DFT results

Formula  Symmetry  System  Functional  Remark  Electron affinity χ [eV]  lab value
(001)-oriented GaTaO₄ surface  No. 12  6.4 Å film  r2SCAN  -  2.69  -
K₂Li₂SnTe₄  -  thin (110)-oriented layer, about 9 Å thick (on the ordered crystal's own axes)  HSE06  -  3.85  -
(112̄0)-oriented KN₃ surface  No. 166  10.3 Å film  PBEsol+D3(BJ)  -  0.96  -
InGaTe₂  No. 156  freestanding sheet, 1 layer  r2SCAN+D3(BJ)  doubtful  3.79  -
(001)-oriented Ba₂NiN₂ surface  No. 139  18.9 Å film  HSE06  -  0.90  -
(100)-oriented InGa₂As₂Sb surface  No. 44  4.2 Å film  LDA  -  3.81  -
AlBiSe  No. 11  freestanding sheet, 1 layer  r2SCAN  -  3.04  -
(010)-oriented HfTiSi₂O₈ surface  No. 71  9.4 Å film  PBEsol  -  6.58  -
YAgS2  C2/m  (001) surface, 12.2 Å film  r2SCAN  -  4.29  -
imiterite (Ag2HgS2)  P21/c  (010) surface, 15.7 Å film  HSE06  -  4.44  -
(001)-oriented ScGaO₃ surface  No. 15  5.3 Å film  r2SCAN  -  2.94  -
(112̄0)-oriented HgZn₂S₂Se surface  No. 156  7.9 Å film  HISS+SOC  -  3.90  -
Pb2CdSSe2  I4mm  (110) surface, 11.9 Å film  r2SCAN  -  3.78  -
(100)-oriented B₂NP surface  No. 31  7.2 Å film  MS0  -  3.80  -
(100)-oriented Zn₃Sb₂ surface  No. 2  4.2 Å film  r2SCAN  -  3.33  -
Rb2AgNbS4  Fddd  (010) surface, 10.1 Å film  PBEsol  -  3.50  -
CsVS₃  -  thin (100)-oriented layer, about 10 Å thick (on the ordered crystal's own axes)  r2SCAN  doubtful  4.11  -
(112̄0)-oriented HgGaSbTe surface  No. 160  6.6 Å film  r2SCAN+D3(BJ)  -  4.54  -
LiBaP  P63/mmc  (11-20) surface, 6.7 Å film  vdW-DF3-opt2  -  3.10  -
(100)-oriented Rb₄KF₅ surface  No. 139  7.9 Å film  GAM  -  0.88  -
SbSeO  No. 5  freestanding sheet, 1 layer  HSE06+D3(BJ)  -  3.33  -
SrZnOTe  P63mc  (11-20) surface, 10.4 Å film  HSE06  -  2.00  -
(110)-oriented Cu₂HgGeS₂Se₂ surface  No. 42  8.4 Å film  HSE12  -  5.69  -
(112̄0)-oriented LaAlWO₆ surface  No. 149  7.6 Å film  PBEsol  -  3.93  -
(110)-oriented MgPb₄Se₅ surface  No. 12  12.0 Å film  HSEsol  -  3.38  -
(001)-oriented CoPTe surface  No. 14  11.5 Å film  HSE06  -  4.61  -
(110)-oriented SnS surface  No. 129  8.8 Å film  r2SCAN  -  3.88  SnS (Pnma): electron affinity 3.65 eV (single crystal, 300 K, XPS and IPES)
(110)-oriented MgC₂ surface  No. 136  11.1 Å film  r2SCAN+rVV10  -  3.80  -
(110)-oriented Mg₅ZnO₆ surface  No. 115  7.9 Å film  HSE06  -  2.59  -
(100)-oriented Al₅NP₃As surface  No. 44  7.5 Å film  r2SCAN  -  4.00  -
ScAgSe2  P-3m1  (10-10) surface, 16.7 Å film  LDA  -  4.91  -
(100)-oriented RbO₄Br surface  No. 62  4.7 Å film  HSE06  -  2.58  -